DFT results

1. InGaZnO4 in a low-density amorphous state at 5.24 g/cm³, O atom (bonded to 2 Ga and 1 Zn at 1.81 to 2.01 Å), no defects, quench #5: r²SCAN with semicore states (remark: such values missed their lab check; a learned potential made the glass) ¹⁷O quadrupole coupling constant (C_Q) 4.44 MHz
2. amorphous SiO2 with 4.1 OH groups/nm², surface O atom (bonded to Si, and to Ga of the adsorbate; 0.6 Å below the adsorbate-free surface's top heavy atom; one of 2 alike) beside the adsorbed product of the step O-H* + (O)2GaEt* → (O)3Ga* + C2H6 (earlier: GaEt3 binds at O-H and loses Et as C2H6, then the grafted group loses Et as C2H6 to another O-H), 0.69 nm⁻² coverage: HSE06 ΔSCF on r²SCAN+rVV10 geometries (remark: its lab check passed, but had no case like this; one small patch, and a learned potential made the glass; the surface is metastable, as it has a lower form; the product may have lower forms) EB(O 1s) (adsorbate-free surface E_vac = 0, calibrated to one experimental line) 537.92 eV, O 1s core-level shift with respect to the substrate line -0.25 eV
3. gaseous NbF, name: niobium monofluoride: ωB97M-V//ωB97X-D3(BJ) (remark: not checked against measurements; a ground state's spin is unsure) adiabatic electron affinity 0.92 eV, anion vertical detachment energy 0.94 eV
4. amorphous oxide with a metal composition of In:Ga:Zn = 1:3:2, O atom (bonded to 1 Ga and 2 Zn; 3.14 Å from the defect) at an O vacancy (charge +2; the missing O was bonded to 1 In, 1 Ga and 1 Zn; nearest metals Zn at 2.4 Å, In at 2.5 Å, Ga at 2.8 Å, Zn at 3.1 Å and Zn at 3.3 Å): HSE06 on r²SCAN geometries (remark: such values missed their lab check; a learned potential made the glass; the sign means little, as η is near 1) ¹⁷O quadrupole coupling constant (C_Q) -4.46 MHz
5. nickel monoaluminide (NiAl) (space group Pm-3m, No. 221), carbon atoms inserted at random interstitial positions, 6.1 per 100 host sites, initial site from a DFT search: PBEsol (remark: the interstitials may not be on their most stable site; many interstitials left their starting site; a cell changed shape, which a film might not allow; not fully relaxed) smallest nearest-neighbour separation between carbon atoms 2.76 angstrom, shortest C–Al distance 1.88 angstrom, shortest C–Ni distance 1.83 angstrom, smallest nearest-neighbour separation between aluminum atoms 2.54 angstrom, shortest Al–Ni distance 2.30 angstrom, smallest nearest-neighbour separation between nickel atoms 2.47 angstrom
6. N(CH3)3 on Al-terminated Al3Ti(110): detailed balance with unit sticking on optB88-vdW//rev-vdW-DF2 (remark: the same calculation in rev-vdW-DF2 missed its lab check on binding energies) lg(k_des/s⁻¹) at T = 200 °C 6.0, lg(k_des/s⁻¹) at T = 300 °C 7.8, lg(k_des/s⁻¹) at T = 400 °C 9.0
7. isolated Ir adatom on Ir(111) with 0.25 ML Cl: r²SCAN+rVV10 (remark: this method missed its lab check on metal adatoms; the adatom is metastable, as it's lower once it enters or rearranges the surface; the slab's magnetism may be an artefact; the added element's arrangement is assumed) adsorption energy referenced to the isolated gas-phase atom (negative if bound) -6.200 eV
8. the reaction SiH3Br* → SiH2Br* + H* on Si-terminated TiSi(210) (axes b < c < a): harmonic transition-state theory on rev-vdW-DF2 (remark: this method missed its lab check on barriers; it probably has a faster way to split) base-10 logarithm of the forward reaction rate constant in s⁻¹ at 200 °C 11.9, base-10 logarithm of the forward reaction rate constant in s⁻¹ at 300 °C 12.2, base-10 logarithm of the forward reaction rate constant in s⁻¹ at 400 °C 12.3, log10(k_rev/s⁻¹) at 300 °C, per site at unit coverages 11.8, log10 γ at 300 °C, γ = reaction probability per gas-surface collision 0.0
9. Ti-doped polar orthorhombic Hf0.5Zr0.5O2 (Pca2₁) with Ti on 6.25% of cation sites, biaxially strained (0%) (001) film, single Hf15Zr15Ti2O64 SQS, coherent polarization reversal through the tetragonal structure: r²SCAN+rVV10 mean anion displacement between the two polarization states, relative to the cations 0.566 angstrom, path-averaged dynamical charge of the anion -1.96 e
10. the gas-phase protolysis Al(CH3)2Cl + HCOOH → Al(HCOO)(CH3)2 + HCl: PBE0-D3(BJ)//ωB97X-D3(BJ) (remark: the same calculation in ωB97M-V missed its lab check on activation energies) Δ‡H at 298 K (singlet PES, referenced to separated reactants) -18.6 kJ mol⁻¹
11. Ru(CO)4 adsorbed on Ru/Si-terminated CsCl-type RuSi(110) precovered with 10.3 H per nm², 0.97 nm² cell: RPBE//rev-vdW-DF2 (remark: the same calculation in rev-vdW-DF2 missed its lab check on clean surfaces; the layer rearranges into a higher form than its reference, and a lower one may exist; it may split as it lands) ΔE_ads (negative for stable adsorption) -1.32 eV, adsorption energy relative to that on the clean surface (positive = destabilized) 0.53 eV
12. gas-phase reaction Mo(CO)5 + cyclo[NHSiH2NHSiH2] → MoH(cyclo[NSiH2NHSiH2])(CO)5, second reactant: a molecular model of a silazane ring of two Si; surface modeled: silicon nitride: ωB97M-V//ωB97X-D3(BJ) (remark: not checked against measurements; a structure keeps a stray imaginary mode) Δ‡H at 298 K (singlet PES, referenced to separated reactants) 80.1 kJ mol⁻¹
13. H-covered diamond(111), neutral Ge atom on C's site, periodic cell with a 0.88 nm² cross section: HSE06-D3(BJ)//r²SCAN+rVV10 (remark: its k-points omit Γ, so the gap may be too wide) theoretical gap of the thin slab with its surface states (with Ge in the top atomic layer) 3.37 eV, highest occupied level of the slab (with Ge in the top atomic layer, relative to vacuum) -4.05 eV, lowest unoccupied level of the slab (with Ge in the top atomic layer, relative to vacuum) -0.68 eV, theoretical gap of the thin slab with its surface states (with Ge in the second atomic layer) 3.41 eV, highest occupied level of the slab (with Ge in the second atomic layer, relative to vacuum) -4.03 eV, lowest unoccupied level of the slab (with Ge in the second atomic layer, relative to vacuum) -0.62 eV
14. Au(111): PBEsol work function φ 5.23 eV
15. 2-atom cobalt cluster adsorbed on the hydrogen-passivated Si0.5Ge0.5(100)-(2×1) surface (one H on every dimer atom), most stable structure found, including reactions with the surface: HSE06+D3(BJ)//r²SCAN+rVV10 (remark: the same calculation in r2SCAN+rVV10 missed its lab check; an atom lies within the surface; includes the cost of raising sunken adatoms to the surface; it reacts with the surface, and a lower structure may well be missing; the program warned about an electronic state) island binding energy per atom with respect to well-separated adatoms (> 0 if bound) -0.34 eV
16. unmodified molybdenum (110), ordered monolayer of the thiol C8H18S (R-SH → RS* + ½ H2, R = octyl), 2-molecule cell, 4.09 molecules/nm²: rev-vdW-DF2 (remark: not checked against measurements) monolayer formation energy per molecule from the uncoated substrate and the vapor (negative values favorable) -3.08 eV, ΔE_rxn per unit area (vs uncoated surface + gas, negative if exothermic) -12.6 eV/nm², φ (uncoated substrate) 4.84 eV
17. short-circuited Mo(110)/Pca2_1-Hf0.5Zr0.5O2(001)/Mo(110) heterostructure, 8 cation planes thick, ordered alloy, bcc Mo strained to fit the film, abrupt single-domain model, polarization counted from cubic fluorite, polarized from bottom to top, with one O vacancy between cation planes 5 and 6 from the bottom, on a site that is threefold in the bulk, one per 79 Å², neutral cell: PBEsol with a finer k-mesh on r²SCAN+rVV10 geometries (remark: not checked against measurements; the defect is spread over several sites) E_f(vacancy) (vs. O2 at 0 K, uncorrected) 6.09 eV
18. TS for the gas-phase reaction of HfI4 with SiH(OSiH3)3 to give HfHI3 and SiI(OSiH3)3, singlet path; second reactant: a molecular model of a hydride; surface modeled: silica: ωB97X-D3(BJ) (remark: another of the model's groups binds in the highest saddle, which may lie too low) Hf-I distance (breaking bond) 2.92 angstrom, MBO of the breaking Hf–I bond 0.59, Si-H distance (breaking bond) 1.59 angstrom, MBO of the breaking Si–H bond 0.54, forming Hf–H bond length 2.00 angstrom, forming-bond Hf-H Mayer BO 0.38
19. α-aluminum trifluoride (space group R-3c, No. 167), C substitutional on Al (CAl): r²SCAN with HSE06 band edges (remark: the host's gap may be too narrow; this method missed its lab check) (+/0) CTL above the VBM 5.75 eV, (+/0) CTL below the CBM 4.77 eV, (0/-) CTL above the VBM 6.25 eV, (0/-) CTL below the CBM 4.26 eV
20. the reaction MoCp2* + H* → Mo(Cp)* + CpH* on Mo/Si-terminated tetragonal MoSi2(110): RPBE//rev-vdW-DF2 (remark: the saddle is only one stage's, and another may be higher; DFT didn't follow the whole path) E_act vs. separately adsorbed reactants 1.04 eV
21. asymmetric 48° grain boundary (0 -1 0)/(3 -2 0) in δ-Ni2Si: r²SCAN + Landauer transport (remark: this method missed its lab check on pure metals' clean boundaries; may depend on the cell's size; may not be converged) Sharvin-corrected specific resistance 1.68 fΩ m², mean electron reflectance with the (0 -1 0) grain as the incident side 51.4 %, mean electron reflectance with the (3 -2 0) grain as the incident side 53.4 %, specific Landauer conductance (per unit area) 0.3113 ×10¹⁵ S/m²
22. P at the Σ3 (111)[1-10] symmetric tilt grain boundary in fcc Rh, one solute atom per 0.75 nm²: r2SCAN (remark: this method missed its lab check) lowest segregation energy, referenced to a substitutional site in bulk Rh (negative values favour segregation) -0.07 eV
23. the aqueous reaction H3PO4 + H8O12Si4 (SMILES O[Si]1(O)O[Si](O)(O)O[Si](O)(O)O[Si](O)(O)O1) → Si(OH)2(OP(O)(OH)2)(OSi(OH)2(OSi(OH)2(OSi(OH)3))), undissociated molecules at 1 mol/L in pure water, no explicit solvent: r²SCAN-D4/SMD//B3LYP-D4 (remark: checked against only a few measurements) ΔrG(25 °C) -7.8 kJ mol⁻¹
24. polar orthorhombic (Pca21) ZrO2 with Gd on 6.25% of the cation sites and compensating vacancies on 1.56% of the O sites, (111) film, εxx = εyy = 0%, single SQS cell (Zr30Gd2O63): r²SCAN+rVV10 average Born effective charge of Gd 4.06 e, average Born effective charge of Zr 5.35 e, average Born effective charge of O -2.68 e
25. amorphous Al2O3 with 7.2 OH per nm², (cyclopentadienyl)indium adsorbed, 1.11 nm² cell: rev-vdW-DF2//r²SCAN+rVV10 (remark: not checked against measurements; one patch of a glass that a learned potential made; the adsorbed molecule has a nearly broken bond; the slab has a lower form) energy of molecular adsorption, with negative values meaning bound -0.87 eV
26. gaseous (3-dimethylaminopropyl)dimethylindium (InMe2(dmp)), C atom (bonded to 2 H and 2 C), isolated molecule: PBEsol ΔSCF on r²SCAN+rVV10 geometries (remark: its lab check passed, but lacked some of these elements) C 1s BE (vs. E_vac, one-point calibration to experiment) 290.43 eV, shift in C 1s core ionisation energy relative to carbon attached to 4 H in CH4 gas -0.41 eV
27. aluminum (Al) (space group Fm-3m, No. 225), Y_Al at the (111) intrinsic stacking fault: RPBE on rescaled r²SCAN geometries (VASP) (remark: not checked against measurements) segregation energy at the site closest to the fault plane (negative = bound) -0.249 eV
28. electron-impact ion-pair formation from gas-phase MoF5Cl giving MoF5⁺ and Cl⁻: ωB97M-V//ωB97X-D3(BJ) (remark: not checked against measurements) thermochemical reaction threshold ΔE(0 K) 8.46 eV
29. YZnSn (space group P6_3/mmc, No. 194), after r2SCAN structural relaxation: PBEsol + Boltzmann transport with a constant mean free path (remark: the same calculation in r2SCAN missed its lab check) ordinary RH at 295 K (H ∥ a, low-field limit, negative if electron-like) -20.3 ×10⁻¹⁰ m³/C, RH (ordinary, B → 0, B ∥ c, T = 295 K, negative if electron-like) 1.84 ×10⁻¹⁰ m³/C, ordinary ⟨RH⟩ (295 K, B → 0, orientation average) -12.9 ×10⁻¹⁰ m³/C
30. titanium disilicide (TiSi2) (space group Fddd, No. 70), freestanding (001) thin film (t = 1.7 nm), 8-atomic-layer slab with an ordered overlayer of 5.1 O atoms per nm² adsorbed on its upper surface, axes chosen so that a < b < c: r2SCAN relaxed d_1,2 (top layer = 1) 2.125 angstrom, relaxed d_2,3 (top layer = 1) 2.143 angstrom, relaxed d_3,4 (top layer = 1) 2.126 angstrom
31. post-reactive complex in the gas-phase abstraction reaction of TaI5 with CH3 to give TaI4 and CH3I, calculated as a doublet: r²SCAN-D4//ωB97X-D3(BJ) (remark: not checked against measurements; strong spin-orbit coupling is left out) ΔH(298 K) relative to separated reactants -58.0 kJ mol⁻¹
32. first transition structure in the reaction where the OH⁻ anion cleaves the Si–N bond of Si(NHSiH3)(NH2)2–NH2 (a molecular model of silicon nitride) in water, 3 further explicit waters, etchant at 1 mol/L, associative path; at this point: Si-O forms: B3LYP-D4/C-PCM Si–N distance to the leaving group 1.730 angstrom, modulus of the imaginary frequency ωi 154 cm⁻¹, forming Si–O bond distance 2.468 angstrom, angle between the incoming and leaving groups at the reaction center 82 degrees